Calculated properties

- Pb2YOF5 (space group Imm2): DFT-PBEsol calculated density 7.02 g/cm^3
- PbSn2As3 (space group C2/m): r2SCAN+rVV10 calculated density 6.49 g/cm^3, cohesion energy 3.24 eV per atom, N(EF) 0.021 per eV per atom
- Ru3RhB6 (space group P3m1): DFT-r2SCAN calculated density 8.29 g/cm^3, ΔE vs. competing phases 51 meV/atom, cohesion energy 6.46 eV per atom, N(EF) 0.23 per eV per atom
- TiGe2O6 (space group P42/mnm): DFT-r2SCAN calculated density 5.50 g/cm^3, ΔE vs. competing phases 34 meV/atom, cohesion energy 5.56 eV per atom
- Ag2Al3 (space group P-3m1): DFT-r2SCAN calculated density 5.59 g/cm^3, ΔE vs. competing phases 88 meV/atom, cohesion energy 3.25 eV per atom, N(EF) 0.26 per eV per atom
- KTeF5 (potassium pentafluorotellurate) (space group Cm): r2SCAN+rVV10 calculated density 3.90 g/cm^3, ΔE vs. competing phases 26 meV/atom, cohesion energy 3.71 eV per atom [measured: KTeF5 (Pbcm): density 3.54 g/cm³ (single crystal, X-ray density, single-crystal X-ray diffraction)]
- NaAlBr4 (sodium tetrabromoaluminate) (space group I-42m): r2SCAN+rVV10 calculated density 3.20 g/cm^3, ΔE vs. competing phases 25 meV/atom, cohesion energy 3.24 eV per atom
- cubic bismuth trifluoride: DFT-PBE calculated density 9.12 g/cm^3, ΔE vs. competing phases 269 meV/atom, cohesion energy 3.65 eV per atom [measured: density 8.3 g/cm³ (cubic, 298 K); BiF3 (phase not stated): cohesive energy 3.47 eV per atom (heats of formation)]